HSE run on MgSn3 (I4/mmm), Ga substituting for Sn (site 2 of 2), 1 in 24 finished: substitution energy = -0.15 eV
r²SCAN run on yttrium silicide YSi₃ (#139), indium-for-yttrium substitution (17-fold site), sublattice concentration 1/8 (remark: doubtful) finished: substitution energy = 3.25 eV
N12 run on Ti2BN (Cmcm), (100) surface, 7.8 Å film finished: work function = 3.41 eV
PET-OMat-S (machine-learned potential) run on BaTiSe3 (P3m1) finished: volume = 27.8 Å³/atom
r²SCAN run on YZn₂Ga intermetallic (#194), (10-10)-oriented surface, 3.7 Å thick finished: mean distance to the nearest neighbour = 2.768 Å, distance between the film's outermost nuclei = 3.059 Å, shortest distance between two atoms = 2.767 Å
HSEsol run on indium bismuth selenide InBiSe₂ (#160), (11-20)-oriented surface, 4.2 Å thick finished: electron affinity = 3.06 eV
r²SCAN run on MgHg2Se2S (P1) finished: mean distance from Se to its 4 nearest neighbours = 2.642 Å
BEEF-vdW run on vanadium manganese silicide V₃Mn₄Si (#166), lead-for-silicon substitution, sublattice concentration 1/4 finished: density of states within about 0.4 eV of the Fermi level = 0.588 states/eV per atom, spin polarisation near the Fermi level = -45.06 %, net spin moment of the cell = 4.097 μB, largest spin moment on one atom = 0.756 μB
r²SCAN run on ordered In₀.₇₅Al₀.₂₅As (#6), germanium-for-aluminum substitution (site 1 of 2), sublattice concentration 1/4 finished: lattice constant a = 8.540 Å, lattice constant b = 4.294 Å, lattice constant c = 11.89 Å, mean distance from the doped site to its 4 nearest neighbours = 2.554 Å, change in volume per atom = 1.024 %
vdW-DF2 run on Ga6AsSb5 (R3), Si substituting for Ga (site 4 of 4), 1 in 12 (remark: doubtful: it includes the strain energy of another functional's geometry) finished: substitution energy = 1.17 eV
HSE run on FeIr₇ intermetallic (#139), cobalt-for-iron substitution, sublattice concentration 1/4 (remark: doubtful: it includes the strain energy of another functional's geometry) finished: substitution energy = 0.35 eV
GGA-PBEsol run on CrPd₆Zn intermetallic (#47), nickel-for-zinc substitution, sublattice concentration 1/4 finished: density of states within about 0.4 eV of the Fermi level = 1.124 states/eV per atom, spin polarisation near the Fermi level = -5.16 %, net spin moment of the cell = 0.898 μB, largest spin moment on one atom = 2.808 μB